1. isolated slab with 2 metal-atom layers built from bulk ferroelectric Pca21 ZrO$_2$ in the (111) orientation, uncapped clean surfaces, c-axis polar: PBEsol on r2SCAN+rVV10 geometries (remark: not checked against measurements) energy of the uncleaved crystal above the bulk monoclinic phase (space group P21/c) 52.3 meV per cation, vacuum level on the side the polarization points toward minus that on the opposite side -0.32 eV
2. isolated slab with 12 metal-atom layers built from bulk ferroelectric Pca21 HfO$_2$ in the (001) orientation, polar axis ∥ c, adsorbate-free, P+ and P− faces refer to the as-cut slab: LDA on r2SCAN+rVV10 geometries (remark: not checked against measurements) energy of the uncleaved crystal above the bulk monoclinic phase (space group P21/c) 48.6 meV per cation